Crystal & Space group & Case & Functional & Remark & Result \\
\hline
α-SnO & P4/nmm & - & Meep, on r2SCAN+rVV10 & - & WGP extinction ratio at 365 nm 25.4 dB; transmission of the wire grid at 365 nm 67 % \\
Y$_6$O & Pnma & - & Meep, on r2SCAN & - & WGP extinction ratio at 365 nm 16.1 dB; transmission of the wire grid at 365 nm 60 % \\
VMnCoGa & F-43m & - & Meep, on r2SCAN & - & WGP extinction ratio at 365 nm 39.1 dB; transmission of the wire grid at 365 nm 65 % \\
Nb3Fe8Al & P3m1 & - & Meep, on r2SCAN & - & WGP extinction ratio at 365 nm 36.3 dB; transmission of the wire grid at 365 nm 66 % \\
CrF$_3$ (chromic fluoride) & R-3c & - & Meep, on r2SCAN+U with the gap of HSE06 & - & WGP extinction ratio at 365 nm 0.0 dB; transmission of the wire grid at 365 nm 96 % \\
BaZn$_2$Sb$_2$ & Pnma & - & Meep, on r2SCAN with the gap of HSE06 & - & WGP extinction ratio at 365 nm 41.0 dB; transmission of the wire grid at 365 nm 63 % \\
beta-disilver selenide & - & - & Meep, on r2SCAN & - & WGP extinction ratio at 365 nm 25.7 dB; transmission of the wire grid at 365 nm 66 % \\
CrMnSi$_2$ & P2$_1$ & - & Meep, on r2SCAN & - & WGP extinction ratio at 365 nm 28.6 dB; transmission of the wire grid at 365 nm 65 % \\
HfCuGeAs & P4/nmm & gap: HSE06, wavelength: 365, period: 100, width: 30, height: 150 & an index that was given by hand & with an index that was given by hand & WGP extinction ratio at 365 nm 33.0 dB; transmission of the wire grid at 365 nm 66 %; real part of the film's complex refractive index at 365 nm 2.69; optical constant k of the film at 365 nm 2.87 \\
Zr$_2$N & P4$_2$/mnm & - & Meep, on r2SCAN & - & WGP extinction ratio at 365 nm 25.3 dB; transmission of the wire grid at 365 nm 65 % \\
LiTaO$_2$ & P6$_3$/mmc & - & Meep, on r2SCAN with the gap of HSE06 & - & WGP extinction ratio at 365 nm 9.4 dB; transmission of the wire grid at 365 nm 82 % \\